Simulation summary

* WMoS2Te2 (Cm), sheet, 1 layer: HSE06@PBE electron affinity χ 3.44 eV